When Y2LuScO6 (P-6m2) is calculated with PBEsol, the bulk modulus is 156 GPa.
When NiZnAs (P4/nmm) is calculated with HSE06, the density of states N(E) averaged over approximately E_F ± 0.4 eV is 0.288 states/eV per atom.